DFT results

## V2Ni3 intermetallic in Cmcm, no. 63
r2SCAN results
energy of formation: -0.18 eV/atom

## strontium calcium bromide (Sr2CaBr6) in C2/m, no. 12, uniaxial ε_[001] = +1.5%, ε_⊥ = 0
PET-OMAD-S+D3(BJ) (machine-learned potential) results
energy relative to the unstrained cell: 0.906 meV/atom
uniaxial stress, positive in tension: 0.600 GPa

## MgCd2Cl6 in C2/m
HSE06 results
calculated band gap: 5.21 eV

## TiRh6Au2 intermetallic in Immm, no. 71
PET-MAD-S 1.6 (machine-learned potential) results
energy of formation: -0.23 eV/atom

## iron cobalt silicide (Fe3CoSi4) in R3, no. 146
vdW-DF-cx results
calculated band gap: 0.00 eV

## Zr4Cu3 intermetallic in I4/mmm, no. 139, keeping the Ti4Cu3 lattice
PBEsol results
density of states within about 0.2 eV of the Fermi level: 0.541 states/eV per atom

## InTa3Bi5 intermetallic in P6/mmm, no. 191, under biaxial strain of -3% in the (10-10) plane, other dimensions fixed
LDA results
calculated band gap: 0.00 eV

## TiWV2C4 in C2/m
PBEsol results
density of states within about 0.2 eV of the Fermi level: 0.439 states/eV per atom
shear modulus (Hill average): 227.7 GPa
Young's modulus (Hill average): 554.6 GPa
Poisson's ratio (Hill average): 0.218
longitudinal speed of sound in a polycrystal: 8.644 km/s
transverse speed of sound in a polycrystal: 5.192 km/s